Sn<sub>4</sub>PtPdLa<sub>2</sub> in #38
functional: r²SCAN
average volume of lanthanum atoms by Bader partitioning: 24.5 Å3
average volume of palladium atoms by Bader partitioning: 22.7 Å3
average volume of platinum atoms by Bader partitioning: 26.4 Å3
average volume of tin atoms by Bader partitioning: 26.2 Å3

In4Sn in C2/m
functional: r²SCAN
5s-projected local density of states at the Fermi level per eV per indium atom: 0.12
5p-projected local density of states at the Fermi level per eV per indium atom: 0.28
5s-projected local density of states at the Fermi level per eV per tin atom: 0.093
5p-projected local density of states at the Fermi level per eV per tin atom: 0.40

Co<sub>2</sub>LaB<sub>2</sub> in #139
functional: r²SCAN
wavelength of the reflectance dip: 410 nm
reflectance at the dip: 38 %

GaPd<sub>3</sub>La<sub>4</sub> in #25
functional: r²SCAN
volume-normalized absorption cross section of a small nanosphere in water (400–700 nm): 21 μm²/μm³
volume-normalized absorption cross section of a small nanosphere in water (700–1350 nm): 6.3 μm²/μm³

Fe3PtP4 in Pm
functional: r²SCAN
G: 110 GPa
modulus of elasticity: 279 GPa
Poisson's ratio: 0.27
mass density: 8.30 g/cm^3
bulk modulus −V(∂P/∂V): 200 GPa
universal elastic anisotropy index: 0.22

Au<sub>2</sub>Ag<sub>4</sub>Ba<sub>3</sub> in #12
functional: r²SCAN
Drude plasma frequency: 3.72 eV
rms Fermi velocity ⟨v_F²⟩^(1/2): 7.00 ×10⁵ m/s
product of resistivity and mean free path: 25.7 ×10⁻¹⁶ Ω m²
lowest Drude plasma frequency: 2.96 eV
maximum plasma frequency: 4.08 eV
ρλ product along the best axis: 21.8 ×10⁻¹⁶ Ω m²

K2AsTe2 in Pnma
functional: r2SCAN+rVV10
average volume of potassium atoms by Bader partitioning: 23.2 Å3
average volume of arsenic atoms by Bader partitioning: 28.3 Å3
average volume of tellurium atoms by Bader partitioning: 53.6 Å3

CaZrB<sub>2</sub>O<sub>6</sub> in #148
functional: r²SCAN
average volume of calcium atoms by Bader partitioning: 12.0 Å3
average volume of zirconium atoms by Bader partitioning: 10.0 Å3
average volume of boron atoms by Bader partitioning: 1.6 Å3
average volume of oxygen atoms by Bader partitioning: 14.7 Å3

Sc<sub>6</sub>BS<sub>5</sub> in #12
functional: r²SCAN
nearest-neighbour Sc–B distance: 2.39 Å
nearest-neighbour Sc–S distance: 2.59 Å

Rb2NaInF6 in Fm-3m
functional: r²SCAN
2p-projected electron count per F site in the occupied bands: 5.7
occupied F 2p band center relative to the valence band maximum: -0.74 eV

HfTi2IrAu2Al3 in Amm2
functional: r²SCAN
volume per atom: 17 Å³/atom

Li3Pa2ZrSe6 in C2/m
functional: HSE
calculated direct band gap: 0.35 eV